InAl2Sb3 in I-4m2 by PBEsol on HSE06 bands with spin–orbit coupling => directionally averaged electron mobility at 300 K 4228 cm²/(V s), basal-plane component of the electron mobility tensor at 300 K 4287 cm²/(V s), electron mobility along the c axis at 300 K 4110 cm²/(V s), hole mobility μh at 300 K (averaged over directions) 544.3 cm²/(V s), μh in the basal plane at 300 K 577.6 cm²/(V s), c-axis μp at 300 K 477.6 cm²/(V s)